Calculated properties

AgSnGaF6 (P312), (11-20) in-plane biaxial strain of -2% by DFT-HSE06 => computed smallest direct gap 4.493 eV
LaZn2Ge2 (C2/m) by DFT-r2SCAN => electron-phonon coupling constant λ 0.860, electrons' mean free path at 300 K 3.923 nm